First-principles data

compound; case; functional; remark; activation barrier relative to the adsorbed reactant [eV]; transition-state energy relative to that on the clean surface, both referenced to the gas phase [eV]
CH3* dissociation to CH2* and H* on the Ir(211) surface at a precoverage of 8.2 CH3 nm⁻²; A = 1.09 nm²; rev-vdW-DF2; "this method missed its lab check on clean surfaces' barriers; the barrier may be too high, as the path starts above the reactants' lowest state"; 0.53; 1.62